Simulation summary

BaSrPd2P2 (P-3m1) by r2SCAN => elastic constant (C11) 142 GPa, elastic constant (C12) 78.3 GPa, elastic constant (C13) 39.0 GPa, elastic constant (C33) 111 GPa, elastic constant (C44) 31.5 GPa, elastic constant (C14) 3.1 GPa
Sr2ErReO6 (Fm-3m) by r2SCAN => site moments without 4f moments (Re) 0.91 μB, site moments without 4f moments (O) 0.03 μB
AuHfSc (C2/m, no. 12) by r2SCAN => unscreened plasma energy of free electrons 3.25 eV, least unscreened plasma energy over polarisations 2.21 eV, lowest plasmon 13.39 eV, plasmonic quality −ε1/ε2 at 633 nm 0.08, sunlight absorbed by an opaque piece 43 %, daylight through a 10 nm film 28 %
Pd3HfSc2 (Cmmm, no. 65) by r2SCAN => colour CIELAB (L*) 71, colour CIELAB (a*) 9, colour CIELAB (b*) 25, colour CIELAB (C*) 26
NiPtB2O6 (R-3, no. 148) by HSE06 => sizes of the largest moments within atomic spheres (Ni) 1.74 μB
LaTlSe2 (R-3m, no. 166) by r2SCAN+rVV10 shifted to the HSE06 gap => refractive index at long wavelengths 2.69, electronic permittivity 7.25, refractive index at 589 nm 2.96, birefringence at long wavelengths 0.007, birefringence at 589 nm 0.009, onset of direct absorption at 1 per μm 2.76 eV
Rb2Al2V2O9 (P-1) by r2SCAN => volume 16.7 Å³/atom
PdCo2La4 (I-42d, no. 122) by r2SCAN => unscreened plasma energy of free electrons 1.48 eV, least unscreened plasma energy over polarisations 1.26 eV, lowest plasmon 10.33 eV, plasmonic quality −ε1/ε2 at 633 nm 0.14, sunlight absorbed by an opaque piece 39 %, daylight through a 10 nm film 19 %